DFT results

[Sr(NO₃)(OH)(H₂O)₆] in water, tricapped trigonal prismatic, singlet, ligand bound by 2 O; ligand, in any protonation state: nitrate / B3LYP-D4/C-PCM with 12 explicit outer waters / average Sr–O(ligand) bond length 2.697 angstrom / mean bond length ⟨Sr–O_w⟩ 2.640 angstrom / average strontium–hydroxide bond distance 3.164 angstrom / number of hydrogen bonds donated to outer-sphere water molecules 8 / number of hydrogen bonds donated to the solute by outer-shell water molecules 6